| crystal | space group | system | theory | lattice component of thermal conductivity (κ_l) [W/m·K] | lattice contribution to thermal conductivity in the isotopically pure limit [W/m·K] | lattice contribution to the thermal conductivity with 100 nm grains [W/m·K] | phononic thermal diffusivity [mm²/s] | C_V per unit volume [MJ/(m³ K)] | heat-capacity-weighted anharmonic phonon linewidth as a percentage of frequency |
|---|---|---|---|---|---|---|---|---|---|
| La₃MnGaS₇ | No. 173 | evaluated at temperature T = 600 K | DFT (r2SCAN) | 1.0 | 1.0 | 0.85 | 0.59 | 1.76 | 6.0 |